Computed values

triclinic TiMg4N4 (P-1) by r²SCAN -> volume 11.9 Å³ per atom
orthorhombic SrP2 (Pna21) by r²SCAN -> density 3.06 g/cm³, energy above competing phases 96 meV/atom, cohesive energy 3.71 eV/atom
In2O3 (Ima2) by HSE -> net moment 0.00 μB per atom
Fe7Ti5O18 (P1) by derived from the RPA on the spins' coupling (on r2SCAN+U's orbitals) -> lead of the best antiparallel order over parallel spins by the RPA 44 meV per magnetic atom
ZnCrF5 (C2/c) by r2SCAN+U -> shear modulus 35 GPa, Young's modulus 88 GPa
monoclinic Al2CaO4 (P21/m) by derived from r2SCAN and from diffusion Monte Carlo on cohesion (with LDA's fixed nodes) -> cohesive energy per volume by diffusion Monte Carlo 0.602 eV/Å³
cubic Ni2SiO4 (Fd-3m), u: 6.0, double counting: following, bands: r2scan, kelvin: 600 by r2SCAN+DMFT at 600 K with U = 6 eV, paramagnetic -> paramagnet's gap by DMFT 4.5 eV, paramagnet's largest lasting local moment along one axis by DMFT 1.84 μB, largest instantaneous local moment along one axis by DMFT 1.88 μB
orthorhombic CrCa2O4 (Pna21) by r2SCAN+U -> energy of formation -2.83 eV per atom